DFT results

Calculations on Ca₆RuO₈ in Fm-3m with r²SCAN yield a modulus of rigidity (G) of 70.8 GPa, a modulus of elasticity of 176 GPa, a Poisson's ratio of 0.24, a density ρ of 3.72 g/cc, a bulk modulus B of 113 GPa and a universal elastic anisotropy (AU) of 0.08. With r²SCAN, we obtain for Ti₅ZnBi₂ in I4/mcm a bulk modulus B0 of 102 GPa. Calculations on Ca2SnS4 in Pbam with r²SCAN yield a minimum Sn–S interatomic distance of 2.49 angstrom and a minimum Ca–S interatomic distance of 2.81 angstrom. With r²SCAN+U+rVV10, we obtain for (NH₄)₂FeF₅·H₂O in Pbcn a formation energy of -1.4 eV atom⁻¹. With r²SCAN + SOC, we obtain for Ca₂YBiO₆ in R-3 a spin splitting ΔEVB of 0.00 meV, a spin-splitting parameter α of the valence band of 0.00 eV Å, a conduction-electron spin splitting of 0.00 meV and a conduction band spin splitting parameter αc of 0.00 eV Å. Calculations on CrReAl in I4mm with r²SCAN yield a cell volume per atom of 13 Å³ per atom. Calculations on BaZnGa in P-6m2 with r²SCAN yield an optical absorption per unit volume of a small spherical particle in water between 400 and 700 nm of 26 μm²/μm³ and an optical absorption per unit volume of a small spherical particle in water between 700 and 1350 nm of 5.9 μm²/μm³. Calculations on La₄GeSeS₂ in P2/m with r²SCAN+rVV10 yield a R(450 nm) of 25 %, a R(550 nm) of 26 %, a R(633 nm) of 30 % and a R(650 nm) of 31 %.